{"formula": "amorphous InGaZnO₄ quenched at 3 K/ps", "case": "O atom (bonded to 2 In, 1 Ga and 1 Zn at 1.88 to 2.32 Å), no defects, quench #5", "xc": "r²SCAN", "remark": "such values missed their lab check; a learned potential made the glass; the sign means little, as η is near 1", "¹⁷O quadrupolar coupling constant C_Q [MHz]": -3.53, "asymmetry parameter of the nuclear quadrupole interaction": 0.90}
{"formula": "a-InGaZnO (In:Ga:Zn = 4:2:3)", "case": "O atom (bonded to 2 In and 2 Zn at 1.94 to 2.22 Å), no defects, quench #3", "xc": "r²SCAN", "remark": "such values missed their lab check; a learned potential made the glass", "¹⁷O quadrupolar coupling constant C_Q [MHz]": -1.60, "asymmetry parameter of the nuclear quadrupole interaction": 0.65}
{"formula": "amorphous In-Ga-Zn oxide (In:Ga:Zn = 1:2:1)", "case": "O atom (bonded to 2 In, 1 Ga and 1 Zn; 3.07 Å from the defect) at an O vacancy (charge +2; the missing O was bonded to 1 Ga and 3 Zn; nearest metals Zn at 2.2 Å, Zn at 2.4 Å, Ga at 2.7 Å, Zn at 2.9 Å and In at 3.5 Å)", "xc": "HSE06 on r2SCAN geometries", "remark": "such values missed their lab check; a learned potential made the glass", "¹⁷O quadrupolar coupling constant C_Q [MHz]": 1.69}
{"formula": "amorphous In-Ga oxide (In:Ga = 1:5)", "case": "O atom (bonded to 1 In and 2 Ga at 1.86 to 2.08 Å), defect-free, quenched sample 1", "xc": "r2SCAN with semicore states", "remark": "such values missed their lab check; a learned potential made the glass", "¹⁷O quadrupolar coupling constant C_Q [MHz]": 4.76}
{"formula": "a-InGaZnO (In:Ga:Zn = 2:1:2)", "case": "O atom (bonded to 2 In, 1 Ga and 1 Zn; 3.77 Å from the defect) at an O vacancy (charge 0; the missing O was bonded to 1 In and 2 Ga; nearest metals Ga at 1.2 Å, In at 1.9 Å, Ga at 2.1 Å, Ga at 3.3 Å and Zn at 3.4 Å)", "xc": "HSE06 on r2SCAN geometries", "remark": "such values missed their lab check; a learned potential made the glass; it may ionize in a larger cell", "¹⁷O quadrupolar coupling constant C_Q [MHz]": 3.64}
{"formula": "a-InGaZnO (In:Ga:Zn = 5:1:6)", "case": "O atom (bonded to 1 In, 1 Ga and 2 Zn; 3.92 Å from the defect) at an O vacancy (charge +2; the missing O was bonded to 2 In and 1 Zn; nearest metals Zn at 2.1 Å, In at 2.4 Å, In at 2.4 Å, Zn at 3.0 Å and In at 3.3 Å)", "xc": "r²SCAN", "remark": "such values missed their lab check; a learned potential made the glass; includes a lasting rearrangement of the glass; the sign means little, as η is near 1", "¹⁷O quadrupolar coupling constant C_Q [MHz]": -1.76, "asymmetry parameter of the nuclear quadrupole interaction": 0.92}
{"formula": "a-InGaZnO (In:Ga:Zn = 4:1:1)", "case": "O atom (bonded to 4 In; 3.18 Å from the defect) at an O vacancy holding one H (charge +1; as H on metal; the missing O was bonded to 3 In and 1 Zn; nearest metals Zn at 1.9 Å, In at 2.1 Å, In at 2.2 Å, In at 2.4 Å and In at 3.6 Å)", "xc": "r²SCAN", "remark": "such values missed their lab check; a learned potential made the glass", "¹⁷O quadrupolar coupling constant C_Q [MHz]": -1.18, "asymmetry parameter of the nuclear quadrupole interaction": 0.69}
{"formula": "amorphous oxide of In and Zn in the atomic ratio 1:1", "case": "O atom (bonded to 1 In and 3 Zn at 2.00 to 2.06 Å), no defects, quench #3", "xc": "r²SCAN", "remark": "such values missed their lab check; a learned potential made the glass", "¹⁷O quadrupolar coupling constant C_Q [MHz]": -2.49, "asymmetry parameter of the nuclear quadrupole interaction": 0.41}
{"formula": "a-InGaZnO (In:Ga:Zn = 10:1:1)", "case": "O atom (bonded to 3 In and 1 Zn; 3.79 Å from the defect) at an O vacancy (charge +2; the missing O was bonded to 2 In and 1 Zn; nearest metals In at 2.1 Å, Zn at 2.2 Å, In at 2.6 Å, In at 3.3 Å and In at 3.4 Å)", "xc": "HSE06 on r2SCAN geometries", "remark": "such values missed their lab check; a learned potential made the glass", "¹⁷O quadrupolar coupling constant C_Q [MHz]": 2.45}
{"formula": "amorphous oxide of In and Ga in the atomic ratio 1:2", "case": "O atom (bonded to 2 In and 2 Ga at 1.88 to 2.39 Å), no defects, quench #1", "xc": "HSE06 on r2SCAN geometries", "remark": "such values missed their lab check; a learned potential made the glass", "¹⁷O quadrupolar coupling constant C_Q [MHz]": -2.80}
{"formula": "a-InGaZnO (In:Ga:Zn = 5:1:3)", "case": "O atom (bonded to 1 In, 1 Ga and 1 Zn at 1.96 to 2.04 Å), no defects, quench #3", "xc": "LAK on r2SCAN geometries", "remark": "such values missed their lab check; a learned potential made the glass", "¹⁷O quadrupolar coupling constant C_Q [MHz]": 4.46}
{"formula": "amorphous In-Ga-Zn oxide (In:Ga:Zn = 2:1:1)", "case": "O atom (bonded to 1 In and 2 Ga; to 1 In, 2 Ga and 1 Zn without the defect; 2.22 Å from the defect) at an O vacancy holding two H (charge 0; as two H on metals; the missing O was bonded to 1 In, 1 Ga and 1 Zn; nearest metals Zn at 1.5 Å, Ga at 2.0 Å, In at 2.2 Å, Ga at 2.8 Å and Zn at 3.7 Å)", "xc": "HSE06 on r2SCAN geometries", "remark": "such values missed their lab check; a learned potential made the glass", "¹⁷O quadrupolar coupling constant C_Q [MHz]": 5.20}
{"formula": "a-InGaZnO (In:Ga:Zn = 1:3:2)", "case": "O atom (bonded to 1 In and 2 Ga; 2.69 Å from the defect) at an O vacancy holding two H (charge 0; as two H on metals; the missing O was bonded to 2 In, 1 Ga and 1 Zn; nearest metals In at 1.6 Å, Ga at 1.8 Å, Zn at 2.7 Å, In at 3.3 Å and Ga at 3.8 Å)", "xc": "HSE06 on r2SCAN geometries", "remark": "such values missed their lab check; a learned potential made the glass; the structure isn't a minimum in HSE06; includes a lasting rearrangement of the glass", "¹⁷O quadrupolar coupling constant C_Q [MHz]": 4.39}
{"formula": "amorphous oxide of In and Ga in the atomic ratio 1:1", "case": "O atom (bonded to 4 In at 2.10 to 2.16 Å), no defects, quench #1", "xc": "r2SCAN with semicore states", "remark": "such values missed their lab check; a learned potential made the glass; the sign means little, as η is near 1", "¹⁷O quadrupolar coupling constant C_Q [MHz]": 1.37}
{"formula": "amorphous oxide of Ga and Zn in the atomic ratio 1:1", "case": "O atom (bonded to 1 Ga and 3 Zn; 3.87 Å from the defect) at interstitial H (charge -1; as H on metal; nearest metals Zn at 1.7 Å, Zn at 1.8 Å, Ga at 2.5 Å, Zn at 3.1 Å and Ga at 3.3 Å)", "xc": "HSE06 on r2SCAN geometries", "remark": "such values missed their lab check; a learned potential made the glass; usually not the lowest form at this charge", "¹⁷O quadrupolar coupling constant C_Q [MHz]": -3.38}
{"formula": "amorphous oxide of In and Zn in the atomic ratio 1:3", "case": "O atom (bonded to 1 In and 3 Zn; 3.41 Å from the defect) at interstitial H (charge -1; as a hydroxyl; nearest metals Zn at 2.2 Å, Zn at 2.4 Å, Zn at 2.4 Å, Zn at 2.4 Å and Zn at 2.4 Å)", "xc": "HSE06 on r2SCAN geometries", "remark": "such values missed their lab check; a learned potential made the glass; it may ionize in a larger cell; metals trap two of the electrons, and in HSE06 such forms are almost never as stable as charge +1", "¹⁷O quadrupolar coupling constant C_Q [MHz]": 2.40}
{"formula": "a-InGaZnO (In:Ga:Zn = 1:3:6)", "case": "O atom (bonded to 2 In and 1 Zn; 3.04 Å from the defect) at an O vacancy holding one H (charge -1; as H on metal; the missing O was bonded to 2 Ga and 2 Zn; nearest metals Ga at 1.3 Å, Zn at 1.8 Å, Zn at 2.0 Å, Zn at 3.1 Å and Ga at 3.6 Å)", "xc": "r²SCAN", "remark": "such values missed their lab check; a learned potential made the glass; metals trap two of the electrons, and in HSE06 such forms are almost never as stable as charge +1; includes a lasting rearrangement of the glass", "¹⁷O quadrupolar coupling constant C_Q [MHz]": -4.17, "asymmetry parameter of the nuclear quadrupole interaction": 0.69}